First-principles data

formula, system, theory, remark, ⁷¹Ga quadrupolar coupling constant C_Q [MHz], quadrupolar asymmetry
InGaZnO4 in the amorphous phase, "Ga atom (bonded to 4 O; 3.08 Å from the defect) at interstitial H (charge -1; as a hydroxyl; nearest metals Zn at 2.2 Å, Ga at 2.4 Å, Ga at 2.6 Å, In at 2.7 Å and Ga at 3.1 Å)", r²SCAN, "such values missed their lab check; a learned potential made the glass; the structure isn't a minimum in HSE06; metals trap two of the electrons, and in HSE06 such forms are almost never as stable as charge +1; includes a lasting rearrangement of the glass", -15.3, 0.69